DFT results

With HSE06-D3//r²SCAN+rVV10, we obtain for C2H6 on the bare Cu2O(111) surface (coverage 0.81 per nm², intact) an E_ads (negative for stable adsorption) of -0.57 eV.